Simulation summary

Crystal; Space group; System; Theory; Computed lowest direct band-gap energy E_dir [eV]
Cd2SSe; R3m; (11-20) surface, 4.2 Å film; AM05; 2.267